Calculated properties

Within DFT-PBE, ZrCrB4 (space group Cmmm) (no spin) is found to have an E_f of -0.71 eV/atom.
Within DFT-r2SCAN, ZrH3 (space group Pm-3n) is found to have an E_f of -0.40 eV/atom.
Within r²SCAN+rVV10, BaNiAs (space group P-6m2) is found to have an E_f of -0.82 eV/atom.
NaCu2O2(SO4)2 (space group C2/m) was studied in DFT-r2SCAN, where its E_f equals -1.10 eV/atom.
TlAlTe2 (space group C2/m) was studied in r²SCAN+rVV10, where its E_f equals -0.48 eV/atom.
VNiP (space group Pnma) was studied in DFT-r2SCAN, where its E_f equals -0.83 eV/atom.
LiCu2PS4 (space group Pmn21) was studied in DFT-PBE, where its E_f equals -0.51 eV/atom.
Within DFT-r2SCAN, Mn2NiGe (space group P4/mmm) is found to have an E_f of -0.23 eV/atom.
Lu3Re5Si (space group C2/m) was studied in DFT-r2SCAN, where its E_f equals -0.42 eV/atom.
Within DFT-r2SCAN, LaCrO4 (space group P21/c) is found to have an E_f of -2.83 eV/atom.
SrPb3 (space group I4/mmm) was studied in DFT (LDA), where its E_f equals -0.37 eV/atom.
Within DFT-r2SCAN, TlInS2 (space group C2/c) is found to have an E_f of -0.69 eV/atom.